Calculated properties

formula	symmetry	case	theory	remark	result
tetragonal (P42/nmc) Hf0.5Zr0.5O2 with Ca on 3.12% of the cation sites and compensating vacancies on 1.56% of the O sites	-	clamped to the polar phase's (111) plane at -2% biaxial strain, in its own lowest orientation, one quasi-random Zr16Hf15CaO63 cell	r²SCAN	the same calculation in r2SCAN+rVV10 missed its lab check; the tetragonal cell is distorted, and is tetragonal only on average	average clamped static dielectric constant 29.1; static ε<sub>zz</sub> at fixed strain, z along the film normal and the fourfold axis at about 55° to z 30.4; smallest principal static relative permittivity, strain-clamped 21.7; intermediate principal low-frequency dielectric constant at constant strain, ionic plus electronic 32.5; maximum principal value of the clamped static dielectric tensor (constant strain) 33.0
SiBrI(a) → SiI(a) + Br(a) on the Si-terminated (110) face of Mo<sub>3</sub>Si	-	-	RPBE//rev-vdW-DF2	not checked against measurements	reaction energy for separately adsorbed reactants and products -0.08 eV
conversion of Al(CH<sub>3</sub>CH(CH<sub>2</sub>)CH<sub>3</sub>)2* and NiCl<sub>2</sub>* into Al(CH<sub>3</sub>CH(CH<sub>2</sub>)CH<sub>3</sub>)2Cl* and NiCl* on aluminum/nickel-terminated NiAl(110)	-	-	rev-vdW-DF2	this method missed its lab check; the saddle has no imaginary mode on a rigid slab	activation barrier from reactants adsorbed at infinite separation 0.42 eV
amorphous SiO2 on amorphous InGaZnO4	-	O atom (bonded to 3 Si at 1.76 to 1.81 Å; 4.7 Å from the defect's centre; 5.7 Å into the amorphous SiO2 from the interface) at an O vacancy (charge +2; 3.0 Å into the amorphous SiO2 from the interface) in a stack	HSE06 ΔSCF	atoms' shifts narrowly missed their lab check; one small model of the interface; includes a wider rearrangement of the stack; atoms move off their sites; includes this model's interface dipole; not converged with the cell's size	O 1s binding energy shift relative to the average inside the defect-free amorphous InGaZnO<sub>4</sub> 4.61 eV
adsorbed AlCl₃ on alpha-quartz SiO₂(0001), 9.7 geminal SiOH/nm²	-	0.70 intact molecules per nm²	HSE06-D3//r2SCAN+rVV10	the same calculation in r2SCAN+rVV10 missed its lab check	E<sub>ad</sub> referenced to 0.5 Al<sub>2</sub>Cl<sub>6</sub> -0.97 eV
silicon dangling bond with two Si neighbors and one O neighbor, near the interface of a HfO<sub>2</sub>/SiO<sub>2</sub> bilayer on Si(001)	-	0.6 Å into the Si from interface 1, the upper (001) face of Si against SiO2, total charge 0, reaction: Si-H + HF → Si-F + H2	HISS	one path at one site in one model; not checked against measurements	E<sub>rel</sub> of the initial state (ref. charge-neutral passivated site alone and free HF) 0.63 eV; transition-state energy relative to the isolated neutral passivated site and gas-phase HF 1.48 eV; energy of the final configuration relative to an isolated uncharged passivated centre and one HF molecule in vacuum -1.31 eV; ΔE of reaction, isolated reactants to isolated products -1.07 eV
am-InGaZnO<sub>4</sub>	-	Ga atom (bonded to 4 O; 3.48 Å from the defect) at interstitial H (charge -1; as H on metal; nearest metals In at 1.9 Å, In at 2.2 Å, Ga at 2.6 Å, Ga at 2.6 Å and Zn at 2.8 Å)	HSE06 on r2SCAN geometries	such values missed their lab check; a learned potential made the glass; usually not the lowest form at this charge	⁷¹Ga quadrupole coupling C_Q (eQV_zz/h) 15.9 MHz
calcium fluoride (CaF<sub>2</sub>)	Fm-3m	Cl interstitial, using elemental reference phases for the atomic chemical potentials	r2SCAN with HSE06 band edges	a lower state may be missing; not checked against measurements	E<sub>form</sub> (E<sub>F</sub> at midgap) 1.66 eV; defect charge state q (E<sub>F</sub> at midgap) -1 e
the gas-phase dissociative ionization e⁻ + AlHI2 → AlI2⁺ + H + 2 e⁻	-	-	r2SCAN-D4//ωB97X-D3(BJ)	not checked against measurements	thermochemical reaction threshold ΔE(0 K) 10.51 eV
a shorted capacitor of tetragonal (P4mm) BaTiO3 (001) between RuO2-ended SrRuO3(001) electrodes	-	25 cation planes thick, ending in BaO, cubic perovskite SrRuO3 strained to fit the film, abrupt single-domain model	RPBE on r2SCAN+rVV10 geometries	not checked against measurements; sensitive to spin; a band edge is near the Fermi level in r2SCAN+rVV10, so carriers may spill into the film	internal electric field along the film normal (positive along the polarization) -1.7 MV/cm
amorphous In-Ga-Zn oxide (In:Ga:Zn = 1:1:2)	-	O atom (bonded to 3 Zn; 2.76 Å from the defect) at interstitial H (charge +1; as a hydroxyl; nearest metals Zn at 2.3 Å, In at 2.5 Å, Zn at 2.6 Å, In at 2.7 Å and Zn at 3.2 Å)	LAK on r2SCAN geometries	such values missed their lab check; a learned potential made the glass	nuclear quadrupole coupling constant C_Q of ¹⁷O 3.72 MHz
amorphous In-Ga-Zn oxide (In:Ga:Zn = 1:3:2)	-	Ga atom (neighbours O at 1.87, 1.88 and 1.89 Å; H at 1.56 Å; nearest metal Ga at 2.97 Å; 1.56 Å from the defect) at an O vacancy holding one H (charge +1; as H on metal; the missing O was bonded to 1 In, 1 Ga and 2 Zn; nearest metals Ga at 1.7 Å, Zn at 2.1 Å, Zn at 2.3 Å, In at 2.8 Å and Ga at 3.5 Å)	LAK ΔSCF on r2SCAN geometries	not checked against measurements; a learned potential made the glass; without the cell's charged background, about 0.2 eV higher per unit of positive charge	gallium 2p core-level binding energy minus its mean value in the film without defects 0.74 eV
α-Al2O3	R-3c	Sn on Al's site, charge -1, no free-carrier scattering, 1e20 defects/cm³, 300 K, relaxation-time approximation	r2SCAN + T-matrix and Boltzmann transport	this method missed its lab check on dopants that give free carriers; the defect's scattering is probably a little low; may not be converged in the phonon mesh	frequency below which phonons carry 50% of the heat 5.0 THz; Λ<sub>ph</sub> at 50% cumulative κ<sub>ph</sub> 36 nm
I-atom loss on electron ionization of gaseous CFCl<sub>2</sub>I (products: CFCl<sub>2</sub>⁺ + I + 2 e⁻)	-	-	CCSD(T)//ωB97X-D3(BJ)	-	thermochemical reaction threshold ΔE(0 K) 10.06 eV
initially clean NiSi(010) (Pnma setting, b the shortest axis) after adsorption of 0.9 H/nm²	-	1.13 nm^2 surface supercell	r2SCAN+rVV10	the starting surface has a lower form	⟨q<sub>Bader</sub>⟩, added H, CN_Si = 1 -0.68 e; average H–Si bond length of added H bonded to 1 Si 1.497 Å
zinc-blende GeSi	F-43m	interstitial Ni, ordered model, neutral, 1e20 defects/cm³	PBEsol (partly with r2SCAN force constants) + T-matrix and Boltzmann transport	the same calculation in r2SCAN missed its lab check; the real, disordered material conducts heat much less well; rough, as an atom is too loosely held to be harmonic	κ<sub>L</sub> (300 K, massless defect, IFC perturbation only) 69.0 W/(m K)
clean copper (110) surface	-	reaction [C4H9S]* + Hf(NMe2)4 → NMe2* + [C4H9S]Hf(NMe2)3 (Hf(NMe2)4 = tetrakis(dimethylamido)hafnium) at a full inhibitor layer of butanethiol (bound by BuSH → C4H9S* + ½ H2; 5.6 per nm²), less one molecule per cell,, simulation cell cross-section 1.08 nm²	r2SCAN+rVV10	not checked against measurements; a higher saddle may lie on the way; a surface atom is drawn up, over an unknown barrier; an inhibitor lifts off the surface, over an unknown barrier; from a constrained structure, not a true saddle; the true top may be higher	ΔE‡ relative to the separated reactants 1.70 eV; E<sub>TS</sub> − E<sub>IS</sub>, with the adsorbed state as initial state (IS) 2.50 eV
gaseous YH(vinyl)	-	name: hydrido(vinyl)yttrium	ωB97M-V//ωB97X-D3(BJ)	not checked against measurements	AEA 0.72 eV
adsorbed Co(CH<sub>2</sub>CHCH<sub>2</sub>)(CO)<sub>3</sub> on Co/Si-terminated CoSi(100)	-	-	RPBE//rev-vdW-DF2	the same calculation in rev-vdW-DF2 missed its lab check; some starts fell apart, so it may be short-lived	E<sub>ad</sub> (negative = bound) -0.17 eV; E<sub>f</sub> (vs. Co(s), CH<sub>4</sub>(g), H<sub>2</sub>O(g), H<sub>2</sub>(g)) 9.45 eV
Cl⁻ production by DEA to gas-phase AlCl₃(CO) with AlCl₂(CO) as the neutral fragment	-	-	PBE0-D3(BJ)//ωB97X-D3(BJ)	not checked against measurements	thermochemical reaction threshold ΔE(0 K) 1.31 eV
gas-phase reaction IrHBr2 → IrBr + HBr	-	-	transition-state theory on CCSD(T)//PBE0-D3(BJ)	not checked against measurements; the saddle lies below the separated products; spin-orbit coupling is treated only roughly; the program warned about an electronic state	lg(k∞/s⁻¹) at T = 200 °C -7.5; lg(k∞/s⁻¹) at T = 300 °C -3.4; lg(k∞/s⁻¹) at T = 400 °C -0.4
the fifth intermediate in the aqueous cleavage of the Si-O bond of SiF3-OPO(OH)2 (a cluster model of phosphosilicate glass) by HF2⁻	-	3 further explicit waters, etchant at 1 mol/L, associative path; at this point: adduct	B3LYP-D4/C-PCM	-	internuclear distance of the scissile Si–O bond to the leaving group 1.802 Å
the reaction AlClI3* → AlI3* + Cl* on Al/Ir-terminated IrAl(110)	-	-	harmonic transition-state theory on optB88-vdW//rev-vdW-DF2	the same calculation in rev-vdW-DF2 missed its lab check on barriers; the path may rise further; the barrier may be far too high, as the path may not begin at the reactant's lowest pose; only an estimate, as no saddle converged	log₁₀(k_−1/s⁻¹), reverse step, per site with θ = 1 for each reacting adsorbate, T = 300 °C 1.9
the reaction CH3C* → CH3* + C* on Al-terminated γ-TiAl(110)	-	-	harmonic transition-state theory on RPBE//rev-vdW-DF2	a lower minimum than the products' lies just after the saddle	log₁₀(k_−1/s⁻¹), reverse step, per site with θ = 1 for each reacting adsorbate, T = 300 °C 2.9
Ni + Lu system (two neutral atoms in free space)	-	lowest-energy spin-unrestricted solution found	scalar-relativistic r2SCAN	-	S² expectation value at an internuclear distance of 0.3 Å 8.75; S² expectation value at an internuclear distance of 0.35 Å 8.76; S² expectation value at an internuclear distance of 0.4 Å 8.76; S² expectation value at an internuclear distance of 0.45 Å 3.82; S² expectation value at an internuclear distance of 0.5 Å 3.76; S² expectation value at an internuclear distance of 0.6 Å 3.75
gaseous Nb(NtBu)Cl3	-	name: (tert-butylimido)trichloroniobium	ωB97X-D3(BJ)	-	internuclear separation R(Nb–N) 1.708 Å; distance from central Nb to ligand Cl 2.291 Å; angle between two Nb–Cl bonds 113 °; ∠Cl–Nb–N 106 °
bare RuAl(110)	-	S atom (in C2H5S; bonded to C, and to 2 Ru of the surface) of reacted EtSH (split into C2H5S (on Ru) and H (on Ru)), coverage 1.00 per nm²	RPBE ΔSCF on r2SCAN+rVV10 geometries	not checked against measurements; other products may be lower	core-level S 2p3/2 binding-energy shift (relative to S bonded to H and C in gaseous EtSH, after adding the adsorbate-free surface's work function) -2.29 eV
an O vacancy with added N near the interface of amorphous HfO2 on amorphous In3GaZn2O8	-	0.0 Å into the amorphous HfO2 from interface 2	r²SCAN	one site in one model; one charge is only metastable; the glass itself may hold the carrier; includes a wider rearrangement of the stack; the same calculation in HSE06 missed its lab check	+2/+1 CTL referenced to the VBM of amorphous In<sub>3</sub>GaZn<sub>2</sub>O<sub>8</sub> 1.41 eV
SiGe (F-43m) with Sb on 0.926% of the Si sites (2.2×10²⁰ cm⁻³)	-	ordered alloy, periodic array of neutral dopants, at the undoped r2SCAN lattice, no spin-orbit coupling	r²SCAN	not checked against measurements	conduction valley offset ΔE<sub>L</sub> from the band edge (undoped host) 0.421 eV; L-valley energy relative to the conduction band edge (doped minus undoped) 0.012 eV
Sc atom inserted into amorphous SiO<sub>2</sub>	-	charge state +3, E<sub>F</sub> at midgap, averaged over the lowest-energy site of each cell	HSE06 on r2SCAN geometries	not checked against measurements; a learned potential made the glass	E<sub>sol</sub> (ref. free Sc atom) -2.74 eV
Cl-atom loss on electron ionization of gaseous WO<sub>2</sub>Cl<sub>2</sub> (products: WO<sub>2</sub>Cl⁺ + Cl + 2 e⁻)	-	-	CCSD(T)//ωB97X-D3(BJ)	not checked against measurements; some of this molecule's thresholds have a large triples correction	thermochemical reaction threshold ΔE(0 K) 13.99 eV
am-Ga<sub>2</sub>O<sub>3</sub>	-	O atom (neighbours Ga at 1.86 Å (which has 4 O), Ga at 1.90 Å (4 O), Ga at 1.94 Å (5 O)), undefected host, quenched structure no. 4, broadening width 1 eV, energies corrected to reproduce the experimental peak in ZnO	r2SCAN with half a core hole	such values missed their lab check; a learned potential made the glass	rising-edge energy at 0.25 Mb in the O K-edge absorption spectrum 533.45 eV; O K-edge XAS centroid (528–548 eV) 538.89 eV; E<sub>peak</sub> of the O K-edge absorption (single peak) 535.7 eV